1. CoCu₃ in No. 65: LAK total magnetic moment per atom 0.45 μB per atom